{"formula": "Sc2NiAg", "sg": "Fm-3m", "xc": "DFT-r2SCAN", "mean Bader basin volume (Sc) [Å³]": 11.5, "mean Bader basin volume (Ni) [Å³]": 22.9, "mean Bader basin volume (Ag) [Å³]": 25.3}
{"formula": "Pt3Cu4", "sg": "R-3", "xc": "DFT-r2SCAN", "mean Bader basin volume (Pt) [Å³]": 17.1, "mean Bader basin volume (Cu) [Å³]": 10.2}
{"formula": "PtAuF6", "sg": "C2/c", "xc": "DFT-r2SCAN", "mean Bader basin volume (Pt) [Å³]": 12.6, "mean Bader basin volume (Au) [Å³]": 18.8, "mean Bader basin volume (F) [Å³]": 14.3}
{"formula": "Cu2MnAlSe4", "sg": "I-42m, tetragonal", "xc": "DFT-r2SCAN", "mean Bader basin volume (Cu) [Å³]": 14.9, "mean Bader basin volume (Mn) [Å³]": 14.7, "mean Bader basin volume (Al) [Å³]": 6.5, "mean Bader basin volume (Se) [Å³]": 31.3}